Compound  Symmetry  System  Functional  Remark  Result
intergranular diffusion of tungsten along the Σ3(112)[1$\bar{1}$0] symmetrical tilt boundary of bcc molybdenum  -  -  RPBE  the same calculation in r2SCAN missed its lab check  sum of migration energy along [1$\bar{1}$0] and any defect formation energy 3.88 eV; sum of migration energy along [11$\bar{1}$] and any defect formation energy 3.65 eV; minimum activation energy over directions, referenced to bulk diffusion -0.56 eV; activation enthalpy of s·δ·D$_{gb}$ relative to volume diffusion, lowest-energy direction -0.56 eV
a-InGaZnO (In:Ga:Zn = 3:2:1)  -  O atom (bonded to 3 In; 3.84 Å from the defect) at interstitial H (charge -1; as H on metal; nearest metals In at 1.8 Å, In at 1.9 Å, In at 2.7 Å, In at 3.0 Å and Zn at 3.2 Å)  LAK on r2SCAN geometries  such values missed their lab check; a learned potential made the glass; usually not the lowest form at this charge  C_Q (e²qQ/h) of ¹⁷O 5.50 MHz
a-Al$_{2}$O$_{3}$ (7.2 F/nm²)  -  etch step *AlF + *O + HF(g) + HF(g) → *AlF-F + *O-H + HF(g) (HF splitting its H-F bond over AlF and O, with a second HF as the proton's relay), at a site with one Al, initially bonded to F at 1.78 Å and to O at 1.80, 1.88, 1.88 and 1.88 Å, 1.11 nm² cell  transition-state theory on HSE06-D3(BJ)//r2SCAN+rVV10  not checked against measurements; a higher saddle may lie on the way; a lower path may exist; one patch of a glass that a learned potential made; one site of one small amorphous model; the products lie above the transition state; the surface is metastable, as it has a lower form  log10(k/s⁻¹) for barrier crossing from the adsorbed state at 25 °C 3.1; log10(k/s⁻¹) for barrier crossing from the adsorbed state at 250 °C 7.2; log10(k/s⁻¹) for barrier crossing from the adsorbed state at 600 °C 9.4
pre-reactive complex for the protonolysis reaction SiCl$_{2}$(OH)$_{2}$ + H$_{2}$O → SiCl(OH)$_{3}$ + HCl in the gas phase  -  singlet spin state  ωB97X-D3(BJ)  -  distance between the H and Cl atoms that become bonded in the reaction 4.37 Å; H–Cl Mayer BO (bond made in the reaction) 0.00
aqueous cleavage of the Si-O bond of Si(C(CH3)3)(CH3)2-OSiH3 (a cluster model of a silylated oxide or low-k film) by H3PO4  -  1 M etchant, +3 explicit H2O, direct reaction, no adduct formed  r2SCAN-D4/SMD//B3LYP-D4  this method missed its lab check; the change with temperature is unreliable  log10 of the per-bond transition state theory rate in s⁻¹ at 80 °C in 1 M etchant -8.3; log10 of the per-bond transition state theory rate in s⁻¹ at 160 °C in 1 M etchant -6.1
AlMo$_{3}$  Pm$\bar{3}$n  solute Ge atoms, chemical potentials bounded by the elemental phases or spontaneous vacancy formation, competing compounds not considered  PBEsol on r2SCAN geometries  the same calculation in r2SCAN missed its lab check; this route is in doubt  Mo-rich equilibrium activation enthalpy of diffusion via V_Mo, with its most stable site as the zero of energy 7.45 eV; Q (V_Mo mechanism, equilibrium, Al-rich, from the most stable site) 5.86 eV
monoclinic Ga$_{2}$O$_{3}$  -  $\mathrm{Ge_{Ga}}$–$\mathrm{Fe_{Ga}}$ center, global-minimum configuration found for each charge state  DFT-HSE06  the pair may not be bound; the supercell may bias an open shell's anisotropy; not checked against measurements  min eig(P$_{ij}$), elastic dipole tensor, q = +2, E$_{F}$ − E$_{VBM}$ = 0 (positive for expansion) -3.7 eV; P$_{2}$ (principal elastic dipole components ordered P$_{1}$ ≤ P$_{2}$ ≤ P$_{3}$, positive = expansive), q = +2, E$_{F}$ = E$_{VBM}$ -3.2 eV; largest elastic dipole eigenvalue at charge +2, Fermi energy at the valence-band maximum (positive if the lattice expands) 2.8 eV
a-InGaZnO (In:Ga:Zn = 5:1:6)  -  Zn atom (bonded to 5 O at 1.95 to 2.29 Å), quenched sample no. 7, free of defects  r2SCAN with semicore states  such values missed their lab check; a learned potential made the glass  ⁶⁷Zn C_Q -27.0 MHz